First-principles data

Calculations on Nb2VAu2 (001) [I4/mmm] (22.8 Å film) with r2SCAN+SOC yield a work function of 4.84 eV.
With GGA-PBEsol, we obtain for a neutral Zn-on-Zr antisite in Zr2Zn3 [P4/mbm] (30-atom cell) a density of states within about 0.4 eV of the Fermi energy of 0.595 states/eV per atom.
Calculations on Hf2VN3 (10-10) [P-3m1] (8.1 Å film) with HSE (remark: doubtful) yield a density of states within about 0.2 eV of the Fermi energy of 0.216 states/eV per atom.
Calculations on Na6OTe2 (10-10) [P-3m1] (5.9 Å film) with GGA-PBEsol yield a computed Eg (direct) of 0.859 eV.
Calculations on Y2FeIrGa4 [Amm2] with r2SCAN+rVV10 (remark: not the ground state) yield a computed bandgap of 0.00 eV.
Calculations on Cr at the Si position in post-perovskite magnesium metasilicate (1 in 12) with GGA-PBEsol yield a computed ε(lowest unoccupied) − ε(highest occupied) of 0.387 eV.
With GGA-PBEsol, we obtain for a (11-20) slab of PdAuSnSb (about 8 Å thick, with In for the outermost Sn) an avg. NN distance rNN of 2.680 Å, a height difference Δz between the highest and lowest atoms of 6.348 Å and a distance from a substituted site to the nearest host atom in the film of 2.707 Å.
With GGA-PBEsol, we obtain for the (11-20) surface of Y2SiSe [R-3m] (12.1 Å film) a work function of 3.70 eV.
With LDA, we obtain for O substituting for N (site 2 of 3) in Mg3CrN4 [Pmn21] (1 in 16) a total spin magnetic moment of the cell of 0.999 μ_B and a largest local magnetic moment (spin contribution) of 0.748 μ_B.
With OFR2, we obtain for Ta at the Ti position in TiNbCo4Al2 [P-4m2] (1 in 4) (remark: doubtful: it includes the strain energy of another functional's geometry) a substitution energy E_sub of 0.67 eV.
Calculations on RbK3In4Sb4H4 [R3m] with r²SCAN yield an electron effective mass m* of 0.09 m0.
With r²SCAN, we obtain for Mn3Fe4Co2Ni (110) [Pmmm] (8.0 Å film) (remark: doubtful: it includes the strain energy of another functional's geometry) a surface energy per unit area of 1.96 J/m².
With GGA-PBEsol, we obtain for MnCo5 (110) [P4/mmm] (10.3 Å film) (remark: doubtful) a density of states within about 0.2 eV of the Fermi energy of 1.276 states/eV per atom, a spin polarization around the Fermi energy of -49.46 % and a largest local magnetic moment (spin contribution) of 3.406 μ_B.
With r²SCAN, we obtain for Ag at the Al position in aluminum diboride [P6/mmm] (1 in 24) (remark: doubtful) a substitution energy E_sub of 2.02 eV.
With GGA-PBEsol, we obtain for a neutral Sc-on-Pt antisite in Sc4IrPt2Zn [R-3m] (32-atom cell) a density of states within about 0.4 eV of the Fermi energy of 0.709 states/eV per atom.
With GGA-PBEsol, we obtain for AgIr2Cu21 [P2/m] a ΔEf of 0.07 eV per atom.
With HISS, we obtain for LuZn2 (110) [Imma] (7.3 Å film) a computed bandgap of 0.00 eV.
Calculations on rutile-type chromium dioxide (100) (4.4 Å film) with rev-vdW-DF2+U yield a computed bandgap of 0.00 eV.
With LDA, we obtain for YNiCu [Pmma] a density of states within about 0.4 eV of the Fermi energy of 0.686 states/eV per atom.
With r²SCAN, we obtain for Ni3Sn-type La3Al (0001) (10.7 Å film) a surface energy per unit area of 0.85 J/m².
With DD-RSH-CAM, we obtain for Pb substituting for Li (site 1 of 2) in Li2MgMnF6 [R3] (1 in 8) a computed maximum gap around the Fermi energy of 5.132 eV, a computed ε(lowest unoccupied) − ε(highest occupied) of 4.272 eV, a total spin magnetic moment of the cell of 19 μ_B and a largest local magnetic moment (spin contribution) of 4.538 μ_B.
Calculations on VW2Si6 (001) [C222] (6.4 Å film) with r2SCAN+SOC (remark: doubtful: it includes the strain energy of another functional's geometry) yield a surface energy per unit area of 2.22 J/m².
Calculations on Y2Pd3RhGe4 [P-4m2] with r²SCAN yield a density of states within about 0.4 eV of the Fermi energy of 0.468 states/eV per atom.
With r²SCAN, we obtain for Ti4AgAl5 (110) [P4/mmm] (6.0 Å film) an avg. NN distance rNN of 2.770 Å, a film thickness measured between the outermost atomic centers of 4.304 Å and a minimum atomic pair distance r_min of 2.740 Å.